Calculated properties

- (POBr3)(P4O9) (Cm): r2SCAN+D4 calculated VBM–CBM gap 4.1 eV